First-principles data

A surface Hf atom (bonded to 6 O, and to Cl of the adsorbate; 1.3 Å below the adsorbate-free surface's top heavy atom) beside intact adsorbed AlMe2Cl on clean (-111) face of HfO2 in the monoclinic phase (coverage 0.76 per nm²) was studied in PBEsol ΔSCF on r2SCAN+rVV10 geometries (remark: its lab check passed, but had no case like this; less sure for a transition metal in a compound), where its EB(Hf 4f7/2) − EB(substrate Hf 4f7/2) equals 0.10 eV.